In-Zn-O in the amorphous phase (In:Zn at. ratio 5:1), In atom (bonded to 5 O; 2.74 Å from the defect) at an O vacancy holding two H (charge +2; as one H on metal and a hydroxyl; the missing O was bonded to 3 In; nearest metals In at 2.0 Å, In at 2.1 Å, In at 2.3 Å, Zn at 3.4 Å and In at 3.6 Å) by LAK on r²SCAN geometries (remark: such values missed their lab check, which had only other elements; a learned potential made the glass) → nuclear quadrupole interaction constant C_Q(¹¹⁵In) -131 MHz